Formula & Space group & measured & Functional & Formation energy from the elements [eV atom⁻¹] \\
\hline
trigonal ordered In0.5Ga0.25Al0.25O & P-31m, No. 162 & - & PBEsol & -1.89 \\
wurtzite MgO & P63mc & MgO (Fm-3m): formation enthalpy = -601.6 kJ/mol (298 K, microcrystal) & r2SCAN & -2.86 \\
rhombohedral Ge2SiC & R3m, No. 160 & - & MACE-MPA-0 (machine-learned potential) & 0.36 \\
In2CO & P3m1 & - & SevenNet-0 (machine-learned potential) & -0.10 \\